## R8 Ge [R-3], at 2.5 GPa
LDA results
DOS near E_F (about ±0.2 eV): 0.105 states/eV per atom